DFT results

Q: What does PBEsol on HSE06 geometries give for a Si dangling bond (backed by two Si and one O) (charge +1; 1.0 Å into the Si from the Si/SiO2 interface at the channel's upper face; nearest its centre are Si at 0.0 Å, O at 1.6 Å and Si at 2.3 Å) in a stack of HfO₂/SiO₂/Si(001) (remark: atoms' shifts narrowly missed their lab check; one small model of the interface)?
A: The initial-state contribution to the defect-induced Si 2p binding-energy shift of an atom 4.0 Å from the defect's center is 0.27 eV.

Task: estimate the PBEsol on HSE06 geometries result for a Si vacancy (charge +1; spin moment 1 μB; 2.2 Å into the 4H-SiC from the interface; nearest its centre are C at 0.5 Å, C at 1.6 Å and C at 1.7 Å) in a stack of SiO₂ film on (112̄0)-oriented 4H-SiC (remark: atoms' shifts narrowly missed their lab check; one small model of the interface; includes a wider rearrangement of the stack; atoms move off their sites).
Answer: initial-state contribution to the defect-induced Si 2p binding-energy shift ΔE_B of an individual atom 3.0 Å from the defect center (algebraically 3rd highest of 3 distinct shifts at that distance) 0.52 eV, defect-induced Si 2p XPS binding energy shift in the initial-state approximation for an atom located 3.0 Å from the center of the defect, ranked 2nd of the 3 types there in descending order of value 0.58 eV, initial-state Si 2p core-electron binding energy shift (ΔCEBE) induced by the defect on one atom lying 3.0 Å from its centre, the highest in value of 3 classes at that radius 1.34 eV, initial-state ΔBE(Si 2p) due to the defect (avg. of 3 atoms, lower ΔBE of 2 site types 3.1 Å from defect center) 0.30 eV, mean defect-induced chemical shift of the silicon 2p binding energy (initial state, 3 atoms, higher-valued of 2 environments at 3.1 Å from the defect centre) 0.46 eV and initial-state contribution to the defect-induced C 1s binding-energy shift of an atom 3.2 Å from the defect's center 0.61 eV

Q: What does PBEsol on HSE06 geometries give for a Si dangling bond (backed by three Si, a centre of the Pb family) with added SH (charge 0; 0.3 Å into the amorphous SiO2 from the interface; nearest its centre are S at 0.8 Å, H at 1.2 Å and Si at 1.5 Å) in a stack of atomistic model 3 of SiO₂ on the (001) surface of silicon (remark: atoms' shifts narrowly missed their lab check; one small model of the interface)?
A: The initial-state contribution to the defect-induced Si 2p binding-energy shift of an atom 1.5 Å from the defect's center is 0.38 eV, the initial-state contribution to the defect-induced Si 2p binding-energy shift of an atom 2.7 Å from the defect's center is -0.08 eV, the initial-state contribution to the defect-induced Si 2p binding-energy shift of an atom 3.1 Å from the defect's center is -0.04 eV, the initial-state contribution to the defect-induced O 1s binding-energy shift of an atom 3.1 Å from the defect's center is -0.02 eV, the initial-state ΔBE(O 1s) due to the defect (avg. of 2 atoms, 3.3 Å from defect center) is 0.03 eV and the initial-state contribution to the defect-induced Si 2p binding-energy shift of an atom 3.5 Å from the defect's center is 0.06 eV.

Task: estimate the PBEsol on HSE06 geometries result for an O vacancy with 2 Al in place of Zr and Hf beside it (charge 0; 1.2 Å into the orthorhombic Hf0.5Zr0.5O2 from the interface; nearest its centre are O at 1.9 Å, O at 1.9 Å and Al at 2.0 Å) in a stack of orthorhombic Hf0.5Zr0.5O2(100) on amorphous SiO2 (remark: atoms' shifts narrowly missed their lab check; one small model of the interface; the alloy is an ordered stand-in).
Answer: initial-state contribution to the defect-induced Si 2p binding-energy shift of an atom 4.7 Å from the defect's center 0.04 eV

Q: What does PBEsol on HSE06 geometries give for a Si dangling bond (backed by two Ge and one O) with B in place of the Si (charge 0; 0.9 Å into the Si0.75Ge0.25 from the Si0.75Ge0.25/SiO2 interface at the channel's lower face; nearest its centre are B at 0.0 Å, O at 1.3 Å and Ge at 2.1 Å) in a stack of HfO₂/SiO₂ on s-Si₀.₇₅Ge₀.₂₅(001) (pseudomorphic to Si) (remark: atoms' shifts narrowly missed their lab check; one small model of the interface; the alloy is an ordered stand-in)?
A: The initial-state contribution to the defect-induced Si 2p binding-energy shift of an atom 4.4 Å from the defect's center is -0.05 eV.

Task: estimate the PBEsol on HSE06 geometries result for an O vacancy (charge 0; 0.1 Å into the amorphous SiO2 from the Si/SiO2 interface at the channel's upper face; nearest its centre are Si at 1.3 Å, Si at 1.3 Å and O at 2.2 Å) in a stack of ZrO2/SiO2 on Si(001) (remark: atoms' shifts narrowly missed their lab check; one small model of the interface).
Answer: initial-state ΔBE(Si 2p) due to the defect (avg. of 2 atoms, 1.3 Å from defect center) -0.17 eV, initial-state contribution to the defect-induced O 1s binding-energy shift of an atom 2.2 Å from the defect's center 0.12 eV, initial-state contribution to the defect-induced O 1s binding-energy shift of an atom 2.3 Å from the defect's center 0.11 eV, initial-state ΔBE(Si 2p) due to the defect (avg. of 2 atoms, 3.1 Å from defect center) 0.08 eV, initial-state ΔBE(Si 2p) due to the defect (avg. of 2 atoms, 3.2 Å from defect center) 0.11 eV and initial-state contribution to the defect-induced Si 2p binding-energy shift of an atom 3.5 Å from the defect's center 0.04 eV

Q: What does PBEsol on HSE06 geometries give for an N vacancy (charge +1; 0.8 Å into the Al0.25Ga0.75N from the interface at the N face (000-1) of Al0.25Ga0.75N; nearest its centre are Si at 1.7 Å, Ga at 1.9 Å and Ga at 2.0 Å) in a stack of Al₀.₂₅Ga₀.₇₅N capped with Si₃N₄ on its polar surfaces (remark: atoms' shifts narrowly missed their lab check; one small model of the interface)?
A: The initial-state contribution to the defect-induced Si 2p binding-energy shift of an atom 1.7 Å from the defect's center is 0.72 eV, the initial-state contribution to the defect-induced Ga 2p binding-energy shift of an atom 1.9 Å from the defect's center is 0.83 eV, the initial-state contribution to the defect-induced Ga 2p binding-energy shift of an atom 2.0 Å from the defect's center is 0.91 eV, the initial-state contribution to the defect-induced Ga 2p binding-energy shift of an atom 2.3 Å from the defect's center is 1.01 eV, the initial-state contribution to the defect-induced N 1s binding-energy shift of an atom 2.7 Å from the defect's center is 0.52 eV and the initial-state contribution to the defect-induced N 1s binding-energy shift of an atom 2.8 Å from the defect's center is 0.49 eV.

Q: What does PBEsol on HSE06 geometries give for a Si dangling bond (backed by two N and one O) with added Cl (charge 0; 2.3 Å into the amorphous Si4O5N2 from the interface; nearest its centre are Cl at 1.0 Å, Si at 1.0 Å and O at 2.0 Å) in a stack of Si4O5N2 on Si(001) (remark: atoms' shifts narrowly missed their lab check; one small model of the interface)?
A: The initial-state contribution to the defect-induced Si 2p binding-energy shift of an atom 1.0 Å from the defect's center is 0.76 eV, the initial-state contribution to the defect-induced O 1s binding-energy shift of an atom 2.0 Å from the defect's center is -0.02 eV, the initial-state contribution to the defect-induced N 1s binding-energy shift of an atom 2.3 Å from the defect's center is 0.05 eV, the initial-state contribution to the defect-induced N 1s binding-energy shift of an atom 2.4 Å from the defect's center is 0.18 eV, the initial-state contribution to the defect-induced O 1s binding-energy shift of an atom 2.8 Å from the defect's center is 0.02 eV and the initial-state ΔBE(Si 2p) due to the defect (avg. of 2 atoms, 3.2 Å from defect center) is 0.04 eV.

Task: estimate the PBEsol on HSE06 geometries result for a Si dangling bond (backed by two Si and one Ge) (charge -1; 0.6 Å into the Si0.75Ge0.25 from the interface; nearest its centre are Si at 0.0 Å, Si at 2.4 Å and Si at 2.4 Å) in a stack of nitrided SiO₂ on Si₀.₇₅Ge₀.₂₅(110) coherently strained to Si (remark: atoms' shifts narrowly missed their lab check; one small model of the interface).
Answer: initial-state ΔBE(Si 2p) due to the defect (avg. of 2 atoms, 3.8 Å from defect center) -0.36 eV, initial-state ΔBE(Si 2p) due to the defect (avg. of 3 atoms, 3.9 Å from defect center) -0.32 eV, initial-state ΔBE(O 1s) due to the defect (avg. of 3 atoms, 4.0 Å from defect center) -0.32 eV, initial-state contribution to the defect-induced Si 2p binding-energy shift of an atom 4.0 Å from the defect's center -0.36 eV and initial-state contribution to the defect-induced Si 2p binding-energy shift of an atom 4.2 Å from the defect's center -0.39 eV

Q: What does PBEsol on HSE06 geometries give for a Si vacancy (charge -1; spin moment 1 μB; 4.9 Å into the Si0.5Ge0.5 from the interface; nearest its centre are Si at 1.9 Å, Si at 1.9 Å and Ge at 2.0 Å) in a stack of pseudomorphic Si0.5Ge0.5 on Si(001) (remark: atoms' shifts narrowly missed their lab check; one small model of the interface)?
A: The initial-state contribution to the defect-induced Si 2p binding-energy shift of an atom 4.4 Å from the defect's center is -0.17 eV.